Computed values

cubic potassium fluorosilicate [No. 225]
functional: DFT-r2SCAN
magnetic moment per atom: 0.00 μB/atom

K2NiF6 [Fm-3m]
functional: r²SCAN+rVV10
magnetic moment per atom: 0.00 μB/atom

Hg3ZnTe4 [P-43m]
functional: r²SCAN+rVV10
magnetic moment per atom: 0.00 μB/atom

Ba2SbI [No. 166]
functional: r²SCAN+rVV10
magnetic moment per atom: 0.00 μB/atom

Cs2KLuI6 [No. 225]
functional: r²SCAN+rVV10
magnetic moment per atom: 0.00 μB/atom

RbTlO2 [No. 166]
functional: DFT-HSE06
magnetic moment per atom: 0.00 μB/atom

LiSiB [No. 216]
functional: DFT-r2SCAN
magnetic moment per atom: 0.00 μB/atom

hafnium nitride chloride [No. 166]
functional: r²SCAN+D4
magnetic moment per atom: 0.00 μB/atom

ScNi2Al [Fm-3m]
functional: DFT-r2SCAN
magnetic moment per atom: 0.00 μB/atom

antifluorite lithium telluride [No. 225]
functional: DFT-r2SCAN
magnetic moment per atom: 0.00 μB/atom

K4BeSb2 [No. 166]
functional: r²SCAN+rVV10
magnetic moment per atom: 0.00 μB/atom

KInSe2 [No. 166]
functional: DFT-r2SCAN
magnetic moment per atom: 0.00 μB/atom

rock-salt tin antimonide
functional: r²SCAN+rVV10
magnetic moment per atom: 0.00 μB/atom

Ba2BiI [No. 166]
functional: r²SCAN+rVV10
magnetic moment per atom: 0.00 μB/atom

KGaSi [No. 194]
functional: r²SCAN+rVV10
magnetic moment per atom: 0.00 μB/atom

KLiTe [P63/mmc]
functional: r²SCAN+rVV10
magnetic moment per atom: 0.00 μB/atom

KSbSe2 [No. 166]
functional: r²SCAN+rVV10
magnetic moment per atom: 0.00 μB/atom

YPdSb [No. 216]
functional: HSE06+D3
magnetic moment per atom: 0.00 μB/atom

Y3Al [No. 194]
functional: DFT-PBE
magnetic moment per atom: 0.00 μB/atom

Cs2LiYBr6 [Fm-3m]
functional: r²SCAN+rVV10
magnetic moment per atom: 0.00 μB/atom

LiBaSb [No. 194]
functional: DFT-r2SCAN
magnetic moment per atom: 0.00 μB/atom

OsAs2 [I4/mcm]
functional: DFT-r2SCAN
magnetic moment per atom: 0.00 μB/atom

A15 Mo3Pt [Pm-3n]
functional: DFT-PBEsol
magnetic moment per atom: 0.00 μB/atom

NaCl-type thorium monoantimonide
functional: r²SCAN+rVV10
magnetic moment per atom: 0.00 μB/atom

sodium indate [No. 166]
functional: DFT-HSE06
magnetic moment per atom: 0.00 μB/atom

cesium fluorosilicate [No. 225]
functional: DFT-r2SCAN
magnetic moment per atom: 0.00 μB/atom

KCu2TaSe4 [Ama2]
functional: r²SCAN+rVV10
magnetic moment per atom: 0.00 μB/atom

zinc-blende beryllium telluride
functional: DFT-r2SCAN
magnetic moment per atom: 0.00 μB/atom

beta-dipotassium carbonate
functional: DFT-HSE06
magnetic moment per atom: 0.00 μB/atom

ScAu2Al [No. 225]
functional: DFT-r2SCAN
magnetic moment per atom: 0.00 μB/atom

marcasite-type iron diphosphide [No. 58]
functional: DFT-r2SCAN
magnetic moment per atom: 0.00 μB/atom

KLuO2 [R-3m]
functional: DFT-HSE06
magnetic moment per atom: 0.00 μB/atom